amorphous silver-germanium-tellurium (25 at.% Ag, 9 at.% Ge and 66 at.% Te); r²SCAN+rVV10 (remark: a learned potential made the glass); density ρ: 6.538 g cm⁻³; Young's modulus: 31.3 GPa; mean coordination number: 3.82; mean bond length ⟨d⟩: 2.830 Å; E_form: 0.0362 eV per atom
amorphous Zr26.2Al6.5Sc5.8O43.1N18.5; r²SCAN+rVV10 (remark: a learned potential made the glass); density ρ: 4.950 g cm⁻³; Young's modulus: 145 GPa; average coordination number of the cations: 5.70; mean bond length ⟨d⟩: 2.104 Å; E_form: -2.97 eV per atom
amorphous Zr66La28Al6 oxynitride with 41% N; r²SCAN+rVV10 (remark: a learned potential made the glass); density ρ: 5.632 g cm⁻³; Young's modulus: 123 GPa; average coordination number of the cations: 5.92; mean bond length ⟨d⟩: 2.250 Å; E_form: -2.80 eV per atom
amorphous Hf-Nb-O (cation ratio Hf:Nb = 70:30); r²SCAN+rVV10 (remark: a learned potential made the glass); density ρ: 7.812 g cm⁻³; Young's modulus: 132 GPa; average coordination number of the cations: 6.40; mean bond length ⟨d⟩: 2.076 Å; E_form: -3.44 eV per atom
amorphous B-Si-Ti-O (cation ratio B:Si:Ti = 41:40:19); r²SCAN+rVV10 (remark: a learned potential made the glass); density ρ: 2.354 g cm⁻³; Young's modulus: 42.3 GPa; average coordination number of the cations: 3.70; mean bond length ⟨d⟩: 1.583 Å; E_form: -2.84 eV per atom
amorphous cobalt-boron (86 at.% Co and 14 at.% B); r2SCAN (remark: a learned potential made the glass); density ρ: 8.555 g cm⁻³; mean coordination number: 12.3; mean bond length ⟨d⟩: 2.433 Å; E_form: 0.0678 eV per atom
amorphous Hf-Mg-O (cation ratio Hf:Mg = 64:36); r²SCAN+rVV10 (remark: a learned potential made the glass); density ρ: 7.686 g cm⁻³; Young's modulus: 142 GPa; average coordination number of the cations: 5.73; mean bond length ⟨d⟩: 2.074 Å; E_form: -3.50 eV per atom
amorphous Hf-Ta-Al-Zr-O (cation ratio Hf:Ta:Al:Zr = 37:31:25:7); r²SCAN+rVV10 (remark: a learned potential made the glass); density ρ: 7.265 g cm⁻³; Young's modulus: 123 GPa; average coordination number of the cations: 5.67; mean bond length ⟨d⟩: 2.002 Å; E_form: -3.35 eV per atom